Simulation summary

With r²SCAN, we obtain for Se incorporated on the Te sublattice (SeTe) in cubic Rb2Te (substituted fraction x = 1/8) a substitution energy of -0.09 eV.
With DFT-LDA, we obtain for Cu incorporated on the Zn sublattice (CuZn) in Mg2CdZnS4 (space group I-42m) (+1.2% (001) epitaxial strain, dopant fraction 1/4) (remark: doubtful: it includes the strain energy of another functional's geometry) a substitution energy of 2.11 eV.
Calculations on P incorporated on the Sb sublattice (PSb) in Ca4In4SbAs3 (space group R3m) (substituted fraction x = 1/4) with GGA-PBEsol yield a substitution energy of -0.31 eV.
Calculations on Al substituting for Pt in PtSeTe (space group P3m1) (1 in 9) with PBE+D3(BJ) yield a substitution energy of -0.18 eV.
With SevenNet-l3i5+D3(BJ) (machine-learned potential), we obtain for La substituting for Ca in CaHF (space group F-43m) (1 in 8) a substitution energy of -0.15 eV.
With RPBE, we obtain for Hg substituting for In (site 1 of 2) in In2Ga2AlAs5 (space group Cm) (1 in 6) (remark: doubtful: it includes the strain energy of another functional's geometry) a substitution energy of 0.94 eV.
With r2SCAN+SOC, we obtain for Al incorporated on the Si sublattice (AlSi) (next to 2 Co and 2 Ni) in CoNi2Si6 (space group Immm) (substituted fraction x = 1/24) (remark: doubtful: it includes the strain energy of another functional's geometry) a substitution energy of -0.43 eV.
Calculations on Si incorporated on the Sb sublattice (SiSb) in Al3As2Sb (space group P3m1) (substituted fraction x = 1/4) with GGA-PBEsol yield a substitution energy of 0.72 eV.
With SevenNet-l3i5 (machine-learned potential), we obtain for Sb incorporated on the Te sublattice (SbTe) in Mg4S3Te (space group P3m1) (substituted fraction x = 1/4) a substitution energy of 1.48 eV.
Calculations on C incorporated on the N sublattice (CN) in BaN2 (space group C2/c) (substituted fraction x = 1/16) with GGA-PBEsol yield a substitution energy of 0.53 eV.
Calculations on O incorporated on the N sublattice (ON) in rock-salt TiN (space group Fm-3m) (substituted fraction x = 1/16) with GGA-PBEsol (remark: doubtful: it includes the strain energy of another functional's geometry) yield a substitution energy of -1.57 eV.
With MACE-MPA-0 (machine-learned potential), we obtain for Pb incorporated on the As sublattice (PbAs) in proustite (Ag3AsS3) (substituted fraction x = 1/4) a substitution energy of -0.39 eV.
Calculations on Bi incorporated on the Te sublattice (BiTe) in PtTe (space group R-3m) (substituted fraction x = 1/14) with rev-vdW-DF2 (remark: doubtful) yield a substitution energy of 0.33 eV.
With GGA-PBE, we obtain for Si incorporated on the Ga sublattice (SiGa) in GaAlAsSb (space group P3m1) (substituted fraction x = 1/9) (remark: doubtful) a substitution energy of 1.22 eV.
With PET-OMat-S+D3(BJ) (machine-learned potential), we obtain for Te substituting for Br (site 2 of 2) in Li3Cl2Br (space group P3m1) (1 in 8) a substitution energy of 3.55 eV.
With SevenNet-0 (machine-learned potential), we obtain for Zn incorporated on the Mg sublattice (ZnMg) in Mg2GaAl3O8 (space group C2/m) (substituted fraction x = 1/4) a substitution energy of 2.93 eV.